DFT results

- Rb2UBr6 [Fm-3m]: DFT-HSE06 calculated least direct gap 3.08 eV